{"formula": "CuAlSiSe4", "sg": "I-4", "xc": "r2SCAN+rVV10", "computed band-gap energy [eV]": 2.3}